[DFT-r2SCAN] Sc2Au4ZnSn in R-3m, no. 166, 119Sn Mössbauer resonance: Sn isomer shift relative to CaSnO3 or SnO2 = 1.80 mm/s, tin quadrupole splitting Δ = -0.18 mm/s, electric field gradient (EFG) Vzz at tin nuclei = 2.20 ×10²¹ V/m², asymmetry parameter η of the Sn EFG tensor = 0.00
[DFT-r2SCAN] BaMg2Au2Sn2 in R-3m, no. 166, 119Sn Mössbauer resonance: Sn isomer shift relative to CaSnO3 or SnO2 = 1.92 mm/s, tin quadrupole splitting Δ = 0.40 mm/s, electric field gradient (EFG) Vzz at tin nuclei = -4.77 ×10²¹ V/m², asymmetry parameter η of the Sn EFG tensor = 0.00
[r2SCAN+rVV10] Ba2AlSnS5 in Cmc21, no. 36, 119Sn Mössbauer resonance: Sn isomer shift relative to CaSnO3 or SnO2 = 2.63 mm/s, tin quadrupole splitting Δ = 0.62 mm/s, electric field gradient (EFG) Vzz at tin nuclei = -7.31 ×10²¹ V/m², asymmetry parameter η of the Sn EFG tensor = 0.35
[DFT-r2SCAN] Tl2PbSnF6 in P1, no. 1, 119Sn Mössbauer resonance: Sn isomer shift relative to CaSnO3 or SnO2 = 3.28 mm/s, tin quadrupole splitting Δ = 1.85 mm/s, electric field gradient (EFG) Vzz at tin nuclei = -22.4 ×10²¹ V/m², asymmetry parameter η of the Sn EFG tensor = 0.03